| compound | space group | case | functional | computed largest gap near EF [eV] | computed HOMO-LUMO gap [eV] |
|---|---|---|---|---|---|
| AcZn2PN4 | I-42m | P_Zn (q = 0) center, 32-atom supercell | r2SCAN | 0.806 | 0.806 |
| Ag2ZnI4 | Pmn2_1 | Hg_Zn center, 1 of 4 replaced | evGW0@PBEsol | 3.143 | 3.143 |